Task: estimate the r²SCAN+rVV10 result for a surface Ti atom (bonded to 8 Si, and to F of the adsorbate; 0.1 Å above the adsorbate-free surface's top heavy atom) beside intact adsorbed MoF6 on bare C54-phase TiSi₂(001) (coverage 0.64 × 10¹⁴ cm⁻²) (remark: the thin slab distorts; the surface is metastable, as it has a lower form; partly dissociated, with a bond stretched by over 18%; at best metastable, as a reacted form is lower; a bond of the surface opens).
Answer: shortest bond length Ti-Si 2.56 Å, longest bond length Ti-Si 2.96 Å and bond length Ti-F (to the adsorbate) 2.10 Å